Computed values

Calculations on Co on B's site in BN (F-43m) (charge +1, spin 1/2, about Cs symmetry, nucleus: Co with 4 N at 1.74 to 1.75 Å, part of the defect and with the most spin) with DD-PBE0 on HSE06 geometries (remark: transition-metal guests' couplings missed their lab check; the orbital term is left out, and may be large) yield a ⁵⁹Co Fermi contact coupling constant of -72.5 MHz and an axial hyperfine interaction constant b for Co-59 (A∥ = a + 2b) of -140 MHz. Calculations on the Co interstitial in zincblende SiGe (F-43m) (an ordered alloy, charge +1, spin 1, about Td symmetry, nucleus: Co with 4 Si at 2.45 to 2.46 Å and 6 Ge at 2.80 to 2.81 Å, part of the defect and with the most spin) with PBEsol on HSE06 geometries (remark: transition-metal guests' couplings missed their lab check; the orbital term is left out, and may be large) yield a ⁵⁹Co Fermi contact coupling constant of -91.9 MHz and an axial hyperfine interaction constant b for Co-59 (A∥ = a + 2b) of 0.00 MHz. Calculations on substitutional Co in carbon (Fd-3m) (charge 0, spin 1/2, about C2v symmetry, nucleus: Co with 4 C at 1.73 to 1.75 Å, part of the defect and with the most spin) with HSE06 hybrid DFT (remark: transition-metal guests' couplings missed their lab check; the orbital term is left out, and may be large) yield a ⁵⁹Co Fermi contact coupling constant of -30.9 MHz and an axial hyperfine interaction constant b for Co-59 (A∥ = a + 2b) of -136 MHz. With PBEsol on HSE06 geometries, we obtain for Co on Al's site in wurtzite AlN (P63mc) (charge +1, spin 5/2, about C3v symmetry, nucleus: Co with 4 N at 1.90 Å, part of the defect and with the most spin) (remark: transition-metal guests' couplings missed their lab check; the orbital term is left out, and may be large) a ⁵⁹Co Fermi contact coupling constant of -88.0 MHz and an axial hyperfine interaction constant b for Co-59 (A∥ = a + 2b) of 0.61 MHz.